First-principles data

1. ZrTaC (C2/m), (110) surface plane, 12.1 Å thick film: HSE06 WF 2.87 eV